Calculated properties

formula & symmetry & theory & main component Vzz of the EFG tensor at Na [×10²¹ V/m²] & asymmetry parameter η of the Na EFG tensor & magnitude of CQ(Na) [MHz] & maximum sodium nuclear quadrupole resonance (NQR) frequency [MHz] & main component Vzz of the EFG tensor at Ca [×10²¹ V/m²] & asymmetry parameter η of the Ca EFG tensor \\
\hline
NaCaUCl6 & P-31c & r2SCAN+U & 0.112 & 0.00 & 0.282 & 0.141 & 0.58 & 0.00 \\